Simulation summary

InAlS3 in R3c; MACE-MPA-0 (machine-learned potential) (remark: without LO-TO splitting); maximum zone-center phonon frequency (no LO-TO splitting) 329 cm⁻¹
CoNiSn6 in R-3; DFT-PBEsol (remark: without LO-TO splitting); maximum zone-center phonon frequency (no LO-TO splitting) 247 cm⁻¹
ScAuLiAl in F-43m; BEEF-vdW (remark: without LO-TO splitting); maximum zone-center phonon frequency (no LO-TO splitting) 413 cm⁻¹
Cs2TiF2Br4 in C2/m; SevenNet-0+D3(BJ) (machine-learned potential) (remark: without LO-TO splitting); maximum zone-center phonon frequency (no LO-TO splitting) 609 cm⁻¹